Q: What does HSE06 ΔSCF on r²SCAN+rVV10 geometries give for a surface Zn atom (bonded to 3 O, and to N of the adsorbate; 1.3 Å below the adsorbate-free surface's top heavy atom; one of 3 alike) beside the adsorbed product of the step OH* + N2H4 → NHNH2* + H2O on hydroxylated wurtzite ZnO(0001) surface with 5.6 OH per nm² in bridge sites (adsorbate coverage of 0.92 per nm²) (remark: the slab has an unscreened polarization field; the slab's own field lowers the top's lines by roughly 0.2 eV against the substrate's; its calibration, in a metal, may not carry over; the product may have lower forms)?
A: The core-level Zn 2p3/2 binding energy (from the vacuum level of the adsorbate-free surface, calibrated to one measured line) is 1024.27 eV.

Task: estimate the r²SCAN+rVV10 result for molybdenum (100) surface, bare before adsorption, with 15.2 × 10¹⁴ Br atoms/cm² adsorbed (0.79 nm² slab cell) (remark: a rebuilt layer, which a real surface needn't reach; r2SCAN+rVV10's magnetism here may be an artefact).
Answer: mean Bader charge (added Br bonded to 1 Mo) -0.42 e and mean Br-Mo bond length (added Br bonded to 1 Mo) 2.415 Å

Task: estimate the HSE06 result for the sodium–sulfur complex (Na_i–S_O) in α-quartz SiO2 (most stable geometry for each charge state) (remark: depends on the cell's size; not checked against measurements).
Answer: relaxation volume (charge -1, Fermi level at the valence band top) 42.9 Å³, relaxation volume (charge -1, Fermi level at the conduction band bottom) 26.0 Å³, slope of the formation energy with tensile biaxial strain in the (001) plane (charge -1, Fermi level at the valence band top) -136 meV/%, slope of the formation energy with tensile strain under uniaxial stress along [100] (charge -1, Fermi level at the valence band top, minimum over orientations) -100 meV/% and slope of the formation energy with tensile strain under uniaxial stress along [100] (charge -1, Fermi level at the valence band top, maximum over orientations) -28 meV/%

Task: estimate the r²SCAN+rVV10 result for one Kr atom in hydrogenated amorphous silicon, with 10% H (modelled as H12Si108) (at one cell's bottleneck, in a ring of 16 Si atoms, centred 1.36 Å from the nearest atom of the undisturbed glass, closest contact Kr to H 2.31 Å) (remark: not checked against measurements; a learned potential made the glass).
Answer: barrier to permeation (highest point of the easiest path through the glass, relative to the free gas) 2.48 eV, barrier to diffusion (highest point of the easiest path through the glass, relative to the lowest site) 2.17 eV and zero-point correction to the barrier to permeation 0.02 eV